Calculated properties

When a (110)-oriented CuAu surface in Pm-3m, cubic (8.6 Å thick film) is calculated with DFT (PBEsol), the work function is 5.1 eV.
When neutral V$_\text{Ca}$ in AuPd$_3$Ca$_2$Si$_4$ in P-4m2, tetragonal (40-atom supercell, referenced to the pure elements) is calculated with r2SCAN meta-GGA, the formation energy is 3.7 eV.
We ran DFT (PBEsol) on Ge substituting for Ga (site 2 of 5) in ZnIn4Ga5 in P1 (1 in 15) and found that its lattice constant a is 5.693 Å, its lattice constant b is 6.726 Å, its lattice constant c is 6.630 Å, its mean distance from the doped site to its 9 nearest neighbours is 2.920 Å and its change in volume per atom is 0.085 %.
When neutral V$_\text{Pd}$ (site 2 of 3) in In$_3$ZnPd$_4$Ba$_2$ in C222, orthorhombic (30-atom supercell, referenced to the pure elements) is calculated with PET-OMAD-S (machine-learned potential), the formation energy is 1.0 eV.
We ran rVV10 on Pt$_2$SnSTe$_4$Se in Cm, monoclinic and found that its density of states within about 0.4 eV of the Fermi level is 0.362 states/eV per atom and its energy of mixing from SnPt2SSe5 and SnPt2STe5 in the Cm structure is -4.147 meV/atom.
We ran HSE03 on BiHgBaRb in F-43m, cubic and found that its mean electron effective mass is 0.18 m_e.
When Ga$_\text{Al}$ in AlCuAg$_2$ in P4mm, tetragonal (1-in-8 replacement) is calculated with DFT (PBEsol), the substitution energy is 0.3 eV.
When a neutral Sr-on-Te antisite in SrTeO4 in C2/c (24-atom cell) is calculated with r2SCAN meta-GGA, the calculated gap between filled and empty levels is 0.419 eV.
When TaNbPt2Si2 in Pmn21 is calculated with r2SCAN meta-GGA, the density is 13.16 g/cm³, the mean distance to the nearest neighbour is 2.478 Å, the lattice constant a is 3.812 Å, the lattice constant b is 6.452 Å, the lattice constant c is 7.391 Å and the mean distance from Nb to its 13 nearest neighbours is 2.899 Å.
When Cu$_2$AgPt in P4/mmm, tetragonal is calculated with r2SCAN meta-GGA, the calculated band gap is 0.0 eV.
When TaW3 in Immm is calculated with HISS+SOC, the density of states within about 0.2 eV of the Fermi level is 0.229 states/eV per atom and the mean Fermi velocity is 8.906 10⁵ m/s.
When AlGa$_2$As$_3$ in P31m, trigonal is calculated with DFT (PBEsol), the hole mass (harmonic mean over directions) is 0.141 m_e, the shear modulus (Hill average) is 40.89 GPa, the Young's modulus (Hill average) is 102.8 GPa, the elastic constant C11 is 130.5 GPa and the elastic constant C12 is 46.71 GPa.
When WCrTa$_2$N$_2$ in P4mm, tetragonal is calculated with r2SCAN meta-GGA, the density of states within about 0.4 eV of the Fermi level is 0.297 states/eV per atom, the shear modulus (Hill average) is 192.4 GPa, the Young's modulus (Hill average) is 483.5 GPa, the energy of mixing from TaCrN and TaWN in the P4/nmm structure is -10.29 meV/atom, the Poisson's ratio (Hill average) is 0.256 and the longitudinal speed of sound in a polycrystal is 6.298 km/s.
When neutral V$_\text{Rh}$ in AuRh$_2$Y$_5$ in Fmmm, orthorhombic (32-atom simulation cell) is calculated with v2-sregTM, the density of states within about 0.4 eV of the Fermi level is 0.981 states/eV per atom.
When a (100)-oriented KCO$_2$H surface in Cmcm, orthorhombic (11.7 Å thick film) is calculated with SevenNet-l3i5 (machine-learned potential), the surface energy is 0.2 J/m2.
Experimentally, GaMnGe (Cu2Sb type, P4/nmm) has an ordered moment of 1.66 μB (for Mn, M(I) site). We ran rVV10+SOC on GaMnGe in I4/mmm, tetragonal and found that its density of states within about 0.2 eV of the Fermi level is 0.543 states/eV per atom, its largest spin moment on one atom is 1.664 μB and its largest orbital moment on one atom, in size is 0.021 μB.